DFT results

Calculations on a 5-layer stack of MoS2 in AbA BcB CaC BcB CaC stacking (stacking written from the bottom layer up, anion sites capitalized) with optB86b-vdW (remark: not checked against measurements) yield a valence band edge referenced to the upper vacuum level of -5.529 eV and a conduction band edge with respect to the vacuum level above the slab of -4.557 eV.
Calculations on a parallel bilayer of GaSe-type AlTe on InSe in AbbA BccB stacking (bottom-up stacking notation, uppercase anions, strained into a commensurate 1×1 cell) with r2SCAN+rVV10 (remark: not checked against measurements) yield a VBM relative to the vacuum level above (at 0.19 of the way from Γ to K) of -5.454 eV, a fraction of the VBM probability density in layer 1 from the bottom of 23 %, a fraction of the VBM probability density in layer 2 from the bottom of 77 %, a conduction band minimum at Γ relative to the top vacuum level of -4.124 eV, a wavefunction weight on layer 1 from the bottom at the conduction band edge Ec of 91 % and a wavefunction weight on layer 2 from the bottom at the conduction band edge Ec of 9 %.
Calculations on monolayer SnS in the SnS-type structure (under +4% uniaxial strain along the zigzag direction, armchair lattice constant fixed, relaxed from a polar initial structure) with r2SCAN+rVV10 (remark: not checked against measurements) yield an E_VBM(Γ) − E_vac (top side) of -5.043 eV and a conduction band minimum relative to the vacuum above (at 0.79 of the way from Γ to X) of -3.098 eV.
Calculations on a 3-layer stack of InSe in AbbA BccB AbbA stacking (sites lettered from the bottom, anions in capitals) with rev-vdW-DF2 (remark: not checked against measurements) yield a valence band edge referenced to the upper vacuum level of -5.698 eV and a conduction band edge with respect to the vacuum level above the slab of -4.984 eV.
Calculations on a stack of α-In2Se3-type Ga2Se3 (fourfold side down), α-In2Se3-type Ga2Se3 (fourfold side up) and α-In2Se3-type Ga2Se3 (fourfold side up) (bottom to top) in AbBcA BaCcB CbAaC stacking (sites lettered from the bottom, anions in capitals) with HSE06 on r2SCAN+rVV10 geometries (remark: not checked against measurements) yield a VB maximum at 0.32 of the Γ-to-M segment (upper vacuum level set to zero) of -3.965 eV, a fraction of the VBM probability density in layer 1 from the bottom of 66 %, a fraction of the VBM probability density in layer 2 from the bottom of 34 %, a fraction of the VBM probability density in layer 3 from the bottom of 0.00 %, a conduction band minimum at Γ relative to the top vacuum level of -3.413 eV and a wavefunction weight on layer 1 from the bottom at the conduction band edge Ec of 0.00 %.
With rev-vdW-DF2, we obtain for a parallel bilayer of ZrSe2 in AbC AbC stacking (sites lettered from the bottom, anions in capitals) (remark: not checked against measurements) a valence band edge referenced to the upper vacuum level of -5.720 eV and a conduction band edge with respect to the vacuum level above the slab of -5.396 eV.
Calculations on a 5-layer stack of BN in Ab Bc Cb Ac Ca stacking (stacking written from the bottom layer up, anion sites capitalized) with HSE06 on r2SCAN+rVV10 geometries (remark: not checked against measurements) yield a VBM relative to the vacuum level above (at 0.95 of the way from Γ to K) of -6.625 eV, a fraction of the VBM probability density in layer 1 from the bottom of 0.00 %, a fraction of the VBM probability density in layer 2 from the bottom of 0.00 %, a fraction of the VBM probability density in layer 3 from the bottom of 1 %, a fraction of the VBM probability density in layer 4 from the bottom of 38 % and a fraction of the VBM probability density in layer 5 from the bottom of 61 %.
Calculations on an SnS-type monolayer of SnTe (at -2% biaxial strain, relaxed from a polar start) with PBEsol (remark: not checked against measurements; it has no polar well) yield a valence band edge referenced to the upper vacuum level of -3.718 eV and a conduction band edge with respect to the vacuum level above the slab of -3.303 eV.
With LDA, we obtain for a stack of α-In2Se3-type In2S3 (fourfold side up), α-In2Se3-type In2S3 (fourfold side down) and α-In2Se3-type In2S3 (fourfold side down) (bottom to top) in AcBbA BcCaB CaAbC stacking (sites lettered from the bottom, anions in capitals) (remark: not checked against measurements; rough, as the gap is nearly or fully closed) a valence band edge referenced to the upper vacuum level of -7.171 eV and a conduction band edge with respect to the vacuum level above the slab of -7.211 eV.
With r2SCAN+rVV10, we obtain for few-layer WS2 (4 layers, stacking order AbA CaC AcA CbC) (stacking written from the bottom layer up, anion sites capitalized) (remark: not checked against measurements) an E_VBM(Γ) − E_vac (top side) of -5.396 eV, a fraction of the VBM probability density in layer 1 from the bottom of 12 %, a fraction of the VBM probability density in layer 2 from the bottom of 38 %, a fraction of the VBM probability density in layer 3 from the bottom of 38 %, a fraction of the VBM probability density in layer 4 from the bottom of 12 % and a conduction band minimum at 0.53 of the way along Γ–K relative to the top vacuum level of -4.102 eV.
Calculations on an antiparallel bilayer of ZrS2 on H-MoTe2 in AbA CbA stacking (bottom-up stacking notation, uppercase anions, strained into a commensurate 1×1 cell) with LDA (remark: not checked against measurements; rough, as the gap is nearly or fully closed) yield a valence band edge referenced to the upper vacuum level of -5.727 eV and a conduction band edge with respect to the vacuum level above the slab of -5.708 eV.
Calculations on an SnS-type monolayer of GeS (relaxed from a polar start) with PBEsol (remark: not checked against measurements) yield a valence band edge referenced to the upper vacuum level of -4.604 eV and a conduction band edge with respect to the vacuum level above the slab of -3.358 eV.
Calculations on a stack of 5 WSe2 monolayers arranged as AbA CaC AcA CaC AbA (stacking written from the bottom layer up, anion sites capitalized) with r2SCAN+rVV10 (remark: not checked against measurements) yield an E_VBM(Γ) − E_vac (top side) of -5.111 eV, a fraction of the VBM probability density in layer 1 from the bottom of 7 %, a fraction of the VBM probability density in layer 2 from the bottom of 26 %, a fraction of the VBM probability density in layer 3 from the bottom of 35 %, a fraction of the VBM probability density in layer 4 from the bottom of 26 % and a fraction of the VBM probability density in layer 5 from the bottom of 7 %.
Calculations on a parallel bilayer of boron phosphide on WS2 in AbA Bc stacking (sites lettered from the bottom, anions in capitals, strained to a common lattice) with rev-vdW-DF2 (remark: not checked against measurements) yield a valence band edge referenced to the upper vacuum level of -5.311 eV and a conduction band edge with respect to the vacuum level above the slab of -4.456 eV.
With LDA, we obtain for an antiparallel bilayer of HfSe2 in AbC AcB stacking (at +2% biaxial strain, sites lettered from the bottom, anions in capitals) (remark: not checked against measurements) a valence band edge referenced to the upper vacuum level of -5.672 eV and a conduction band edge with respect to the vacuum level above the slab of -5.222 eV.
With r2SCAN+rVV10, we obtain for a bilayer of α-In2Se3 (fourfold side down) on α-In2Se3 (fourfold side up) in AcBbA BaAcB stacking (stacking written from the bottom layer up, anion sites capitalized) (remark: not checked against measurements) a VB maximum at 0.30 of the Γ-to-M segment (upper vacuum level set to zero) of -6.703 eV, a fraction of the VBM probability density in layer 1 from the bottom of 50 %, a fraction of the VBM probability density in layer 2 from the bottom of 50 %, a conduction band minimum at Γ relative to the top vacuum level of -5.767 eV, a wavefunction weight on layer 1 from the bottom at the conduction band edge Ec of 50 % and a wavefunction weight on layer 2 from the bottom at the conduction band edge Ec of 50 %.
With optB86b-vdW, we obtain for a 5-layer stack of GaSe in AbbA BccB AbbA BccB AbbA stacking (stacking written from the bottom layer up, anion sites capitalized) (remark: not checked against measurements) a valence band edge referenced to the upper vacuum level of -5.333 eV and a conduction band edge with respect to the vacuum level above the slab of -4.297 eV.
With r2SCAN, we obtain for an NbOI2-type monolayer of NbOI2 (relaxed from a polar start) (remark: not checked against measurements) a valence band edge referenced to the upper vacuum level of -5.522 eV and a conduction band edge with respect to the vacuum level above the slab of -4.346 eV.
Calculations on a 4-layer stack of H-MoTe2 in AbA CaC AbA BcB stacking (stacking written from the bottom layer up, anion sites capitalized) with rev-vdW-DF2 (remark: not checked against measurements) yield a valence band edge referenced to the upper vacuum level of -5.063 eV and a conduction band edge with respect to the vacuum level above the slab of -4.225 eV.
Calculations on a stack of MoS2, MoS2 and WS2 (bottom to top) in AbA BaB CbC stacking (bottom-up stacking notation, uppercase anions, strained into a commensurate 1×1 cell) with optB86b-vdW (remark: not checked against measurements) yield a valence band edge referenced to the upper vacuum level of -5.466 eV and a conduction band edge with respect to the vacuum level above the slab of -4.346 eV.
Calculations on a bilayer van der Waals heterostructure of HfS2 on ZrS2 with parallel AbC AbC stacking (bottom-up stacking notation, uppercase anions, strained into a commensurate 1×1 cell) with rev-vdW-DF2 with spin-orbit coupling (remark: not checked against measurements) yield an E_VBM(Γ) − E_vac (top side) of -6.456 eV, a fraction of the VBM probability density in layer 1 from the bottom of 51 %, a fraction of the VBM probability density in layer 2 from the bottom of 49 %, a conduction band minimum at M relative to the top vacuum level of -5.496 eV, a wavefunction weight on layer 1 from the bottom at the conduction band edge Ec of 94 % and a wavefunction weight on layer 2 from the bottom at the conduction band edge Ec of 6 %.
With r2SCAN+rVV10, we obtain for an antiparallel bilayer of boron phosphide on MoS2 in AbA Ba stacking (sites lettered from the bottom, anions in capitals, strained to a common lattice) (remark: not checked against measurements) a valence band maximum at the K point with respect to the top-surface vacuum level of -5.308 eV, a fraction of the VBM probability density in layer 1 from the bottom of 1 %, a fraction of the VBM probability density in layer 2 from the bottom of 99 %, a CBM energy at the K point referenced to the top-surface vacuum level of -4.334 eV, a wavefunction weight on layer 1 from the bottom at the conduction band edge Ec of 100 % and a wavefunction weight on layer 2 from the bottom at the conduction band edge Ec of 0.00 %.
With r2SCAN+rVV10, we obtain for a 5-layer stack of GaS in AbbA BccB CaaC AbbA BccB stacking (stacking written from the bottom layer up, anion sites capitalized) (remark: not checked against measurements) an E_VBM(Γ) − E_vac (top side) of -5.939 eV, a fraction of the VBM probability density in layer 1 from the bottom of 7 %, a fraction of the VBM probability density in layer 2 from the bottom of 23 %, a fraction of the VBM probability density in layer 3 from the bottom of 34 %, a fraction of the VBM probability density in layer 4 from the bottom of 27 % and a fraction of the VBM probability density in layer 5 from the bottom of 9 %.
With rev-vdW-DF2, we obtain for a heterobilayer with GaSe-structured AlS on top of polar α-In2Se3 (2×2 on √3×√3 cells, rotated by 30°, the polar layer strained to fit, the polar layer's dipole away from GaSe-type AlS, which lies on its sixfold side) (remark: not checked against measurements) a valence band edge referenced to the upper vacuum level of -6.251 eV and a conduction band edge with respect to the vacuum level above the slab of -5.665 eV.